Compound  Case  Method  Remark  Saddle-point energy relative to the isolated reactants [eV]  Energy barrier with respect to the adsorbed state [eV]
amorphous HfO2 with 6.7 OH per 100 Å² of surface  reaction O-[C3H9Si]* + Hf(NMe2)4 → O-Hf(NMe2)3* + [C3H9Si]NMe2 (Hf(NMe2)4 = tetrakis(dimethylamido)hafnium) at a full inhibitor layer of hexamethyldisilazane (bound by SiMe3(NHSiMe3) + H* → SiC3H9* + SiC3H11N; 2.5 per nm²), cell footprint 1.19 nm²  ωB97M-V//r2SCAN+rVV10  not checked against measurements; an unconfirmed saddle; one patch of a glass that a learned potential made; other bonds change too  0.62  1.53
bare Ru(0001) slab  reaction [C3H8N]* + Hf(NMe2)4 → NMe2* + [C3H8N]Hf(NMe2)3* (Hf(NMe2)4 = tetrakis(dimethylamido)hafnium) at a full inhibitor layer of trimethylamine (bound by NMe3 → C3H8N* + ½ H2; 3.2 per nm²), cell footprint 1.57 nm²  optB88-vdW//r2SCAN+rVV10  not checked against measurements; from a constrained structure, not a true saddle; the true top may be higher  0.40  1.35